Crystal, Case, Method, Remark, Forward-barrier shift from zero-point motion with hydrogen [eV], Zero-point energy contribution to the forward reaction barrier for deuterium [eV], Zero-point contribution to the barrier of the back reaction with hydrogen [eV], "Zero-point vibrational energy correction to the reverse activation barrier, deuterium isotope [eV]", "Zero-point energy contribution to ΔE of reaction, with hydrogen [eV]", "ΔE_ZPE (reaction, D) [eV]"
regular Si-Si bond near the nitrided SiO2/Si(001) interface, "1.2 Å into the Si from interface 1, total charge 0, reaction: Si-Si + HF → Si-F + H-Si", r2SCAN meta-GGA, one path at one site in one model; only H's modes are counted; not checked against measurements, -0.163, -0.115, -0.075, -0.053, -0.088, -0.062